Computed values

compound & symmetry & functional & V/N [A^3/atom] \\
\hline
L12 Ni3Si & - & GGA-PBE & 10.8 \\
TlY2Cl7 & R3, no. 146 & HSE & 30.4 \\
Ni3Ga4Ge3 & Im-3m, no. 229 & r²SCAN & 14.9 \\
BeB2O4 & P2_1/m, no. 11 & GGA-PBE & 7.3 \\